First-principles data

compound, system, method, maximum Ir–C bond distance in the adsorbate [Å], length of the longest C-C bond within the adsorbed species [Å]
Ir(CH2CHCH2)3* on Al/Ir-terminated IrAl(110) precovered with 2.8 CH2CHCH2/nm², lateral cell area: 1.79 nm², rev-vdW-DF2, 2.24, 1.43